{"formula": "the reaction CH2F2* → CHF2* + H* on Ir(211)", "xc": "RPBE//rev-vdW-DF2", "remark": "not checked against measurements", "energy of reaction with all species adsorbed separately [eV]": -0.65}
{"formula": "otherwise bare GaP(001)(2×4) mixed-dimer surface", "case": "reaction PH3(g) + CH3* → PH2* + CH4(g) (exchange with a surface group; the molecule's H atom bonds to the surface group's C atom, and the rest of the molecule stays on the surface) at a surface Ga atom, adjacent P-H group, surface supercell of 2.36 nm²", "xc": "RPBE//r²SCAN+rVV10", "remark": "not checked against measurements", "activation energy with respect to the adsorbed reactant [eV]": 1.89, "transition-state energy relative to the separated reactants [eV]": 1.75, "backward barrier from the adsorbed products [eV]": 2.33}
{"formula": "dissociative attachment process e + AsF2Cl → F + AsFCl⁻ in the gas phase", "xc": "ωB97M-V//ωB97X-D3(BJ)", "remark": "not checked against measurements", "Eth (thermochemical, 0 K) [eV]": 3.26}
{"formula": "NbRh3", "sg": "Pm-3m", "case": "(111) top surface, current along [10-1], single crystal with fully diffuse surfaces", "xc": "r²SCAN + a Boltzmann size-effect model", "remark": "not checked against measurements; its bulk resistivity comes from a calculation that missed its lab check", "line resistivity at 295 K (5 nm CD, aspect ratio 1) [uOhm cm]": 27.9, "line resistivity at 295 K (10 nm CD, aspect ratio 1) [uOhm cm]": 18.3, "line resistivity at 295 K (20 nm CD, aspect ratio 1) [uOhm cm]": 13.4}
{"formula": "HfCuSi", "sg": "No. 62", "case": "DFT-r2SCAN optimised structure, b0 < a0 < c0", "xc": "LAK", "specific Sharvin conductance, (111) plane [×10¹⁵ S/m²]": 0.397}
{"formula": "GaN", "sg": "No. 186", "case": "S substituting for N at a mixed (a+c) threading dislocation, Burgers vector b = 1/3⟨11-23⟩, ξ ∥ [0001], glide plane (1-100), most stable core structure found, defect spacing of 10.4 Å along the dislocation line", "xc": "r2SCAN meta-GGA", "remark": "this method missed its lab check in Si; may not be converged with the cell's size", "segregation energy to the dislocation for charge state +1, sign chosen so that positive means attraction [eV]": 1.92}
{"formula": "TiN (100), bare", "case": "reaction SiMe2(nBu)(NMe2) → C8H20NSi* + H* (by C-H scission, with the H going to the surface's N; SiMe2(nBu)(NMe2) = butyl(dimethylamino)dimethylsilane), surface cell area 1.16 nm²", "xc": "optB88-vdW//r²SCAN+rVV10", "remark": "not checked against measurements", "ΔE, separated reactants → adsorbed products [eV]": -0.60}
{"formula": "amorphous Si3N4 with 4.3 NH2 and 4.3 NH per 100 Å² of surface", "case": "H2 adsorbed on a full inhibitor layer of methanesulfonic acid (bound by MeSO3H + NH2* → CH3SO3* + NH3; 3.4 per nm²), surface cell area 1.16 nm²", "xc": "r²SCAN+rVV10", "remark": "one patch of a glass that a learned potential made; the slab has a lower form", "change in the surface-normal dipole moment per cell on adsorption, positive if its positive end is on the vacuum side [e Å]": 0.00, "shift in the adsorption energy due to zero-point vibrations [eV]": 0.05, "entropy change upon adsorption within the harmonic approximation, T = 250 °C, p = 1 bar [J/(mol K)]": -69}